Computed values

* a-InGaZnO$_4$ (cooling rate 3 K/ps), O atom (bonded to 3 In and 1 Ga; 3.09 Å from the defect) at an O vacancy (charge +2; the missing O was bonded to 1 In and 2 Ga; nearest metals Ga at 2.4 Å, Zn at 2.7 Å, Ga at 2.7 Å, In at 2.8 Å and Zn at 2.8 Å): LAK on r2SCAN geometries (remark: such values missed their lab check; a learned potential made the glass) ¹⁷O quadrupolar coupling constant C_Q -3.43 MHz